Simulation summary

orthorhombic Ba2SiO4 (space group Pnma) by HSE06 hybrid DFT → E_f -3.1 eV/atom [experimental value: formation enthalpy -2284.9 kJ/mol (298 K)]